Calculated properties

Na2ZnSiSe4 [I-4] by r2SCAN meta-GGA (remark: doubtful: it includes the strain energy of another functional's geometry) => formation energy from the elements -1.0 eV atom⁻¹
CoPd2Sb8 [P-1] by PET-OMat-S (machine-learned potential) => formation energy from the elements -0.1 eV atom⁻¹
Ti2Pt3 [Cmcm] by r²SCAN+SOC (remark: doubtful: it includes the strain energy of another functional's geometry) => formation energy from the elements -1.0 eV atom⁻¹
Ru2PtNiAl4 [R-3m] by rev-vdW-DF2 (remark: doubtful: it includes the strain energy of another functional's geometry) => formation energy from the elements -0.8 eV atom⁻¹
KScO2 [P63/mmc] by HSE06 hybrid DFT => formation energy from the elements -2.9 eV atom⁻¹
WTa5Nb [Cm] by PET-MAD-S 1.6 (machine-learned potential) => formation energy from the elements 0.0 eV atom⁻¹
Ti2WSi2 [P4/mbm] by r²SCAN+rVV10 (remark: doubtful: it includes the strain energy of another functional's geometry) => formation energy from the elements -0.7 eV atom⁻¹
V5MnRu6 [Cmmm] by PET-OMat-S (machine-learned potential) (remark: not the ground state) => formation energy from the elements -0.2 eV atom⁻¹
MgZr [P4/nmm] by rev-vdW-DF2 (remark: doubtful: it includes the strain energy of another functional's geometry) => formation energy from the elements 0.0 eV atom⁻¹
SrNi2ZnF8 [Cmmm] by WC (remark: doubtful: it includes the strain energy of another functional's geometry) => formation energy from the elements -2.4 eV atom⁻¹
Ir2ZnGa [P4/mmm] by DFT (PBEsol) => formation energy from the elements -0.3 eV atom⁻¹
Au3Cu [Pm-3m] by DFT (PBEsol) => formation energy from the elements 0.0 eV atom⁻¹ [lab value: Au3Cu (phase not stated): formation enthalpy -16.1 kJ/mol, or -0.0417 eV/atom (298 K)]
ordered Rb0.5K2.5As [P3m1] by mBEEF (remark: doubtful: it includes the strain energy of another functional's geometry) => formation energy from the elements -0.4 eV atom⁻¹
Bi3SeS3 [P21/m] by mBEEF (remark: doubtful: it includes the strain energy of another functional's geometry) => formation energy from the elements -0.2 eV atom⁻¹
MgCd3Hf4Pt6 [Pm] by r2SCAN meta-GGA => formation energy from the elements -0.8 eV atom⁻¹
Pt4Cu3Sn [I4/mmm] by SevenNet-0 (machine-learned potential) => formation energy from the elements -0.3 eV atom⁻¹